Within DFT (PBEsol), Mn$_{2}$CoIrPt$_{4}$ in #123 (superlattice period 2 + 2) (remark: not the ground state; doubtful) is found to have a MAE (positive for easy axis) of 0.911 meV atom⁻¹ and a magnetocrystalline anisotropy energy density (positive for an easy axis) of 10.66 MJ/m³.